{"formula": "YAuO", "sg": "P4/nmm", "case": "(100) surface, 7.6 Å thick film", "xc": "r²SCAN+rVV10", "surface energy [J/m²]": 1.25}
{"formula": "VW4Si3", "sg": "I4/mcm", "case": "(101) surface, 10.7 Å film", "xc": "hybrid DFT (HSE06)", "remark": "doubtful: it includes the strain energy of another functional's geometry", "surface energy [J/m²]": 2.64}
{"formula": "PtPd5P", "sg": "P4/mmm", "xc": "DFT (r2SCAN)", "density of states within about 0.4 eV of the Fermi level [states/eV per atom]": 0.656}
{"formula": "Cr2InCl6", "sg": "P-31m", "case": "(11-20) surface, 9.3 Å thick film", "xc": "DFT-PBEsol", "surface energy [J/m²]": 0.17}
{"formula": "Ba2Ga3Si", "sg": "Fmmm", "xc": "DFT (r2SCAN)", "lattice constant a [Å]": 8.669, "lattice constant b [Å]": 10.27, "lattice constant c [Å]": 15.01}
{"formula": "Y4RuIr", "sg": "C2/c", "case": "Ta(Y) (12-fold site), sublattice concentration 1/16", "xc": "DFT-PBEsol", "density of states within about 0.4 eV of the Fermi level [states/eV per atom]": 0.838}
{"formula": "CsLiCdTe2", "sg": "I-4m2", "case": "(100) surface, 4.6 Å thick film", "xc": "hybrid DFT (HSE06)", "surface energy [J/m²]": 0.25}
{"formula": "Ca2TeCl2", "sg": "P-3m1", "xc": "DFT (LDA)", "electron effective mass [electron masses]": 0.50}